Calculated properties

Task: estimate the HSE06 result for the point defect Sn_Hf in m-HfO2 (spin magnetic moments of 1 and 0 μB in charge states -1 and -2, respectively) (remark: one charge is never the lowest (negative U); such energies were too low in their lab check).
Answer: vertical optical emission energy, conduction band to defect, charge -1 before capture 0.27 eV and vertical electron photoionization energy of the defect in charge state -2 2.56 eV